Simulation summary

Crystal, Space group, Case, Method, Electronic DOS in a window of about ±0.4 eV centered on the Fermi energy [states/eV per atom], Spin polarisation in the vicinity of the Fermi level [%], Total spin magnetic moment of the cell [μ_B], Largest on-site spin moment [μ_B]
Ti3RuCoCu, P4mm, "V substituting for Ti (next to 4 Co, 4 Ru and 6 Ti), 1 in 12", PBEsol, 1.005, 2.94, 1.212, 0.303